Calculated properties

[transition-state theory with Eckart tunneling on PW6B95-D3(BJ)//ωB97X-D3(BJ)] abstraction reaction RhCl3 + GeH3 → RhCl2 + GeH3Cl in the gas phase (remark: not checked against measurements; in ωB97M-V at 300 °C it's limited by collisions, so only an upper bound; a ground state's spin is unsure; needs a change of spin, so may be far slower; overstated, as the saddle lies below the reactants): log10 of the rate constant in cm³ molecule⁻¹ s⁻¹ (100 °C, doublet path, high-pressure limit) = -9.5, log10 of the rate constant in cm³ molecule⁻¹ s⁻¹ (200 °C, doublet path, high-pressure limit) = -9.5, log10 of the rate constant in cm³ molecule⁻¹ s⁻¹ (300 °C, doublet path, high-pressure limit) = -9.4, log10 of the rate constant in cm³ molecule⁻¹ s⁻¹ (400 °C, doublet path, high-pressure limit) = -9.4
[transition-state theory with Eckart tunneling on ωB97M-V//ωB97X-D3(BJ)] the gas-phase protolysis Cu(P(CH3)3)Cp + HCl → Cu(P(CH3)3)Cl + CpH (remark: this method missed its lab check on rates): log10 of the rate constant in cm³ molecule⁻¹ s⁻¹ (100 °C, high-pressure limit) = -14.9, log10 of the rate constant in cm³ molecule⁻¹ s⁻¹ (200 °C, high-pressure limit) = -14.7, log10 of the rate constant in cm³ molecule⁻¹ s⁻¹ (300 °C, high-pressure limit) = -14.5, log10 of the rate constant in cm³ molecule⁻¹ s⁻¹ (400 °C, high-pressure limit) = -14.3
[transition-state theory with Eckart tunneling on PW6B95-D3(BJ)//ωB97X-D3(BJ)] the gas-phase protolysis TaH3(CH3O)2 + H2 → TaH4(CH3O) + CH3OH (remark: the same calculation in ωB97M-V missed its lab check on rates): log10 of the rate constant in cm³ molecule⁻¹ s⁻¹ (100 °C, high-pressure limit) = -35.5, log10 of the rate constant in cm³ molecule⁻¹ s⁻¹ (200 °C, high-pressure limit) = -29.4, log10 of the rate constant in cm³ molecule⁻¹ s⁻¹ (300 °C, high-pressure limit) = -25.9, log10 of the rate constant in cm³ molecule⁻¹ s⁻¹ (400 °C, high-pressure limit) = -23.6
[transition-state theory with Eckart tunneling on ωB97M-V//ωB97X-D3(BJ)] gas-phase ligand exchange between Mo(CH3)3Cl2 and Al(CH3)3 to form Mo(CH3)4Cl and Al(CH3)2Cl (remark: not checked against measurements; a lower saddle may exist; overstated, as the saddle lies below the reactants): log10 of the rate constant in cm³ molecule⁻¹ s⁻¹ (100 °C, high-pressure limit) = -14.5, log10 of the rate constant in cm³ molecule⁻¹ s⁻¹ (200 °C, high-pressure limit) = -14.6, log10 of the rate constant in cm³ molecule⁻¹ s⁻¹ (300 °C, high-pressure limit) = -14.6, log10 of the rate constant in cm³ molecule⁻¹ s⁻¹ (400 °C, high-pressure limit) = -14.6
[transition-state theory with Eckart tunneling on CCSD(T)//ωB97X-D3(BJ)] gas-phase formation of RuF4I and HF from RuF5 and HI by protonolysis (remark: the same calculation in ωB97M-V missed its lab check on rates; in ωB97M-V at 300 °C it's limited by collisions, so only an upper bound; overstated, as the saddle lies below the reactants; its basis overbinds saddles with such heavy atoms, so the barrier is probably too low): log10 of the rate constant in cm³ molecule⁻¹ s⁻¹ (100 °C, high-pressure limit) = -9.6, log10 of the rate constant in cm³ molecule⁻¹ s⁻¹ (200 °C, high-pressure limit) = -9.6, log10 of the rate constant in cm³ molecule⁻¹ s⁻¹ (300 °C, high-pressure limit) = -9.5, log10 of the rate constant in cm³ molecule⁻¹ s⁻¹ (400 °C, high-pressure limit) = -9.6
[transition-state theory with Eckart tunneling on ωB97M-V//ωB97X-D3(BJ)] gas-phase formation of Ti(CH3O)2Cl2 and HCl from Ti(CH3O)Cl3 and CH3OH by protonolysis (remark: this method missed its lab check on rates): log10 of the rate constant in cm³ molecule⁻¹ s⁻¹ (100 °C, high-pressure limit) = -17.1, log10 of the rate constant in cm³ molecule⁻¹ s⁻¹ (200 °C, high-pressure limit) = -16.5, log10 of the rate constant in cm³ molecule⁻¹ s⁻¹ (300 °C, high-pressure limit) = -16.0, log10 of the rate constant in cm³ molecule⁻¹ s⁻¹ (400 °C, high-pressure limit) = -15.7
[transition-state theory with Eckart tunneling on PBE0-D3(BJ)//ωB97X-D3(BJ)] abstraction reaction Ga(CH3)3 + F → Ga(CH2)(CH3)2 + HF in the gas phase (remark: in ωB97M-V at 300 °C it's limited by collisions, so only an upper bound; overstated, as the saddle lies below the reactants; the pair may be trapped as a complex): log10 of the rate constant in cm³ molecule⁻¹ s⁻¹ (100 °C, high-pressure limit) = -9.3, log10 of the rate constant in cm³ molecule⁻¹ s⁻¹ (200 °C, high-pressure limit) = -9.2, log10 of the rate constant in cm³ molecule⁻¹ s⁻¹ (300 °C, high-pressure limit) = -9.2, log10 of the rate constant in cm³ molecule⁻¹ s⁻¹ (400 °C, high-pressure limit) = -9.1
[transition-state theory with Eckart tunneling on PW6B95-D3(BJ)//ωB97X-D3(BJ)] gas-phase formation of Ru(NH2NH)Cl(CO)3 and HCl from RuCl2(CO)3 and N2H4 by protonolysis (remark: the same calculation in ωB97M-V missed its lab check on rates; overstated, as the saddle lies below the reactants; the pair may be trapped as a complex): log10 of the rate constant in cm³ molecule⁻¹ s⁻¹ (100 °C, high-pressure limit) = -11.3, log10 of the rate constant in cm³ molecule⁻¹ s⁻¹ (200 °C, high-pressure limit) = -12.0, log10 of the rate constant in cm³ molecule⁻¹ s⁻¹ (300 °C, high-pressure limit) = -12.4, log10 of the rate constant in cm³ molecule⁻¹ s⁻¹ (400 °C, high-pressure limit) = -12.7
[transition-state theory with Eckart tunneling on PBE0-D3(BJ)//ωB97X-D3(BJ)] gas-phase ligand exchange Co(acac)2 + Si2H6 → CoH(acac) + CH3C(O)CHC(CH3)OSiH2SiH3, acac: acetylacetonate (remark: not checked against measurements): log10 of the rate constant in cm³ molecule⁻¹ s⁻¹ (100 °C, high-pressure limit) = -29.8, log10 of the rate constant in cm³ molecule⁻¹ s⁻¹ (200 °C, high-pressure limit) = -25.0, log10 of the rate constant in cm³ molecule⁻¹ s⁻¹ (300 °C, high-pressure limit) = -22.1, log10 of the rate constant in cm³ molecule⁻¹ s⁻¹ (400 °C, high-pressure limit) = -20.6
[transition-state theory with Eckart tunneling on PW6B95-D3(BJ)//ωB97X-D3(BJ)] the gas-phase protolysis Zn(C2H5)(NH2) + NH3 → Zn(NH2)2 + C2H6 (remark: the same calculation in ωB97M-V missed its lab check on rates): log10 of the rate constant in cm³ molecule⁻¹ s⁻¹ (100 °C, high-pressure limit) = -28.1, log10 of the rate constant in cm³ molecule⁻¹ s⁻¹ (200 °C, high-pressure limit) = -25.2, log10 of the rate constant in cm³ molecule⁻¹ s⁻¹ (300 °C, high-pressure limit) = -23.2, log10 of the rate constant in cm³ molecule⁻¹ s⁻¹ (400 °C, high-pressure limit) = -21.7
[transition-state theory with Eckart tunneling on ωB97M-V//ωB97X-D3(BJ)] gas-phase protolysis Ti(CH3)2Cp2 + HCl → Ti(CH3)Cp2Cl + CH4 (remark: this method missed its lab check on rates): log10 of the rate constant in cm³ molecule⁻¹ s⁻¹ (100 °C, high-pressure limit) = -16.6, log10 of the rate constant in cm³ molecule⁻¹ s⁻¹ (200 °C, high-pressure limit) = -16.1, log10 of the rate constant in cm³ molecule⁻¹ s⁻¹ (300 °C, high-pressure limit) = -15.8, log10 of the rate constant in cm³ molecule⁻¹ s⁻¹ (400 °C, high-pressure limit) = -15.5
[transition-state theory with Eckart tunneling on PW6B95-D3(BJ)//ωB97X-D3(BJ)] gas-phase ligand exchange between TaBr5 and BCl3 to form TaBr4Cl and BBrCl2 (remark: not checked against measurements): log10 of the rate constant in cm³ molecule⁻¹ s⁻¹ (100 °C, high-pressure limit) = -16.3, log10 of the rate constant in cm³ molecule⁻¹ s⁻¹ (200 °C, high-pressure limit) = -16.0, log10 of the rate constant in cm³ molecule⁻¹ s⁻¹ (300 °C, high-pressure limit) = -15.8, log10 of the rate constant in cm³ molecule⁻¹ s⁻¹ (400 °C, high-pressure limit) = -15.7
[transition-state theory with Eckart tunneling on r2SCAN-D4//ωB97X-D3(BJ)] gas-phase formation of GaI3 and HF from GaFI2 and HI by protonolysis (remark: the same calculation in ωB97M-V missed its lab check on rates; overstated, as the saddle lies below the reactants): log10 of the rate constant in cm³ molecule⁻¹ s⁻¹ (100 °C, high-pressure limit) = -11.0, log10 of the rate constant in cm³ molecule⁻¹ s⁻¹ (200 °C, high-pressure limit) = -11.5, log10 of the rate constant in cm³ molecule⁻¹ s⁻¹ (300 °C, high-pressure limit) = -11.9, log10 of the rate constant in cm³ molecule⁻¹ s⁻¹ (400 °C, high-pressure limit) = -12.1